Computed values

Calculations on V-doped β-Ga2O3 (C2/m, 4.17% of Ga sites substituted, 1.6×10²¹ cm⁻³) (periodic array of neutral dopants, site beside 6 O, at the undoped r2SCAN lattice, site symmetry m, no spin-orbit coupling) with TASK on r²SCAN geometries (remark: not checked against measurements) yield a mean energy of the lowest minority-spin V d level in the conduction band (above the valence band edge) of 5.54 eV, a bottom of the lowest minority-spin V d level in the conduction band (above the valence band edge) of 5.46 eV, a top of the lowest minority-spin V d level in the conduction band (above the valence band edge) of 5.70 eV, a filling of the lowest minority-spin V d level in the conduction band of 0.0 % and a share on V of the lowest minority-spin V d level in the conduction band of 86 %.